DFT results

Bi₃F₁₆Fe₂Sb (Cm, no. 8)
functional: HSE06
mean distance from Bi to its 8 nearest neighbours: 2.435 Å
mean distance from Sb to its 8 nearest neighbours: 2.420 Å